Calculated properties

[r²SCAN+rVV10] NO adsorbed at the hydroxylated (001) surface of anatase TiO₂, with a terminal OH density of 4.7 nm⁻², molecularly adsorbed at 0.78 per nm² (remark: the real surface's reconstruction is left out): shortest bond from adsorbate N to surface Ti = 2.55 Å, largest change in N-O bond length on adsorption = -0.008 Å
[r²SCAN+rVV10] N₂ adsorbed at the bare (100) facet of TiN, molecularly adsorbed at 0.86 per nm² (remark: the program warned about an electronic state): shortest bond from adsorbate N to surface Ti = 2.17 Å, largest change in N-N bond length on adsorption = 0.015 Å